Calculations on rhombohedral Sb2S2Se (space group #166) ((0001) biaxial strain, ε = -2.25%) with LDA (remark: doubtful: it relaxed to a cell whose proportions differ from the given one's by over 8%) yield an energy relative to the unstrained cell of 8.168 meV/atom and a mean in-plane stress, positive in tension of -2.493 GPa. Calculations on Pd2Ga3 (space group P-3m1) with MACE-MPA-0 (machine-learned potential) yield a lowest optical phonon at the zone centre (negative if imaginary) of 82.60 cm⁻¹. Calculations on tetragonal Cd3Mn2SeTe4 (space group #119) (using the Cd3Zn2SeTe4 cell parameters) with r²SCAN+rVV10 yield a net moment of 1.00 μB per atom. With PBEsol, we obtain for trigonal CsRbBr2 (space group #164) ((2,2) superlattice) a volume of 42.9 Å³ per atom.